Task: estimate the ωB97M-V//ωB97X-D3(BJ) result for the gas-phase dissociation B(OEt)2⁻ → B(OEt) + OEt⁻ (remark: not checked against measurements).
Answer: D(0 K) 2.43 eV

Q: What does r2SCAN give for a Ga atom (bonded to 4 O; 3.30 Å from the defect) (the lower in shift of 2 such) at an O vacancy (charge 0; the missing O was bonded to 1 Ga and 3 Zn; nearest metals Zn at 1.5 Å, Ga at 1.7 Å, Zn at 1.8 Å, Zn at 2.5 Å and Ga at 3.3 Å) in a-GaZnO (Ga:Zn = 1:1) (remark: not checked against measurements; a learned potential made the glass; with the core hole its sign may differ)?
A: The initial-state Ga 1s core-level shift (CLS) from the mean Ga binding energy in the defect-free film is -0.40 eV and the Ga 1s binding energy shift without final-state effects, relative to the same atom in the absence of the defect is -0.09 eV.

Q: What does harmonic transition-state theory on r2SCAN+rVV10//rev-vdW-DF2 give for CH2NH2(ads) → CHNH2(ads) + H(ads) on Al-terminated Al3Ti(110) (remark: the same calculation in rev-vdW-DF2 missed its lab check on barriers)?
A: The 200 °C forward rate constant, log10(k/s⁻¹) is 3.3, the 300 °C forward rate constant, log10(k/s⁻¹) is 4.9, the 400 °C forward rate constant, log10(k/s⁻¹) is 6.1 and the log10(k_rev/s⁻¹) at 300 °C, per site at unit coverages is 10.6.

Q: What does HSE06-D3(BJ)//r2SCAN+rVV10 with a ωB97M-V cluster correction give for the etch step (*O)SiF3 + COF2(g) → *OCOF + SiF4(g) (COF2 breaking the last Si-O back bond; once the site has reacted with 2 HF) on a-SiO2 surface with OH coverage of 4.1 nm⁻² (at the Si that starts bonded to F at 1.56, F at 1.57, F at 1.57 and O at 1.60 Å, whose 1.60 Å bond breaks, 1.45 nm² cell) (remark: r2SCAN+rVV10 missed its lab check on barriers; one patch of a glass that a learned potential made; one site of one small amorphous model; the surface is metastable, as it has a lower form)?
A: The forward barrier from the adsorbed state is 1.86 eV, the transition-state energy relative to the separated reactants is 1.46 eV, the reverse activation energy relative to the adsorbed products is 1.89 eV and the overall activation energy (maximum energy rise from any state to any later state, desorption included) is 1.86 eV.

Q: What does RPBE//r2SCAN+rVV10 give for the etch reaction InF3(s) + HNMe2(g) → InF2(NMe2)(g) + HF(g) of bulk solid InF3 (R-3c) (remark: only r2SCAN+rVV10 has a lab check's verdict)?
A: The overall reaction energy per removed atom is 2.39 eV.

Task: estimate the RPBE//rev-vdW-DF2 result for CH2C adsorbed on Si-terminated CoSi2(111) (remark: the same calculation in rev-vdW-DF2 missed its lab check).
Answer: E_form using CH4 gas and H2 gas as references 3.32 eV

Task: estimate the HSE06 (partly with r2SCAN force constants) + T-matrix and Boltzmann transport result for the point defect P_Sn in rutile stannic oxide (P42/mnm) (charge +1, no free-carrier scattering, 1e20 defects/cm³, averaged over directions) (remark: the same calculation in r2SCAN missed its lab check on dopants that give free carriers; the defect's scattering is probably a little low).
Answer: κL at 200 K 54.6 W m-1 K-1, κL at 400 K 27.3 W m-1 K-1 and κL at 600 K 18.3 W m-1 K-1

Task: estimate the PBEsol result for polar orthorhombic HfO2 (space group 29) with cation-site Ba at 3.12% and compensating O vacancies on 1.56% of the O sublattice ((111) film at -1% biaxial strain, one quasi-random Hf31BaO63 cell, single domain, axis 1 the long one and 3 along the polarization as counted from fluorite) (remark: not checked against measurements).
Answer: e33 -1.56 C m⁻², e31 -1.36 C m⁻², e32 -1.62 C m⁻², e15 -0.19 C m⁻² and e24 0.61 C m⁻²

Task: estimate the RPBE//rev-vdW-DF2 result for a CH3CHC surface species on tetragonal MoSi2(110) with Mo and Si in the outermost layer (remark: the same calculation in rev-vdW-DF2 missed its lab check).
Answer: E_form using CH4 gas and H2 gas as references 3.00 eV

Task: estimate the TASK result for an amorphous SiO2 layer capped with amorphous Al2O3 (interface 1) (remark: one small model of the interface; the same calculation in HSE06 missed its lab check).
Answer: EV(a-Al2O3) − EV(a-SiO2) 0.52 eV and conduction-band discontinuity ΔEc, amorphous SiO2 minus amorphous Al2O3 1.85 eV

Task: estimate the PBE0-D3(BJ) result for gaseous YCl3(PH3).
Answer: dipole moment 4.00 D, HOMO energy, E_HOMO -8.69 eV, computed HOMO-LUMO separation 7.06 eV, vibrational zero-point energy 77.4 kJ mol⁻¹, standard molar entropy S°_m(298 K) 422 J/(mol K) and ω of the strongest IR band (harmonic) 372 cm⁻¹

Task: estimate the PBE0-D3(BJ)/SMD//B3LYP-D4 with no outer waters result for the aqueous equilibrium [Au(H2O)2]⁺ + SO4²⁻ ⇌ [Au(SO4)(H2O)]⁻ + H2O (ligand, in any protonation state: sulfate) (remark: the same calculation in ωB97M-V/SMD missed its lab check; the method's mean absolute error on like measurements is 8.8 log units).
Answer: base-10 logarithm of the binding constant K at 25 °C 9.9